Simulation summary

At the r²SCAN level, the (100) surface of CsSb2F7 [C2/c] (ending in half a plane of F over SbF) shows a calculated energy gap at the surface of 4.84 eV. According to r²SCAN+rVV10, Pb3SnTe4(001) [No. 123] (PbTe-terminated, with PbTe and SnTe beneath, from the bulk band edges) has an E_vac − E_VBM of 4.25 eV. According to HSE06, the (110) surface of Ba2NiWO6 [Fm-3m] (ending in 2 O over Ba2NiWO2, from the bulk band edges) has an electron affinity (EA) of 2.56 eV. According to HSE06, C on Sb's site in InAl3Sb4 [P-43m] has an E(0/−) - E_VBM of 0.05 eV and an E_CBM - E(0/−) of 1.46 eV. At the r²SCAN level, NbBe12(110) [No. 139] (terminated by 2 Be, with 2 Be and NbBe2 beneath) shows a workfunction of 4.72 eV. According to r²SCAN+rVV10 with HSE06 band edges, Sb on Se's site in AlSiSe3 [P-31m] has a spectral width of the emission at T = 300 K (h⁺ capture, initial q = -1) of 0.37 eV. According to HSE06, a native O interstitial in post-titanite CaGe2O5 (remark: further charges may be stable) has an E(+/0) - E_VBM of 1.21 eV, an E_CBM - E(+/0) of 3.67 eV, an E(0/−) - E_VBM of 3.06 eV, an E_CBM - E(0/−) of 1.82 eV, an E(−/2−) - E_VBM of 3.07 eV and an E_CBM - E(−/2−) of 1.81 eV. At the r²SCAN level, cobalt monophosphide(001) [No. 62] (P-terminated, with Co beneath) shows an atom-projected moment m of the Co atoms closest to the surface of 0.00 Bohr magnetons.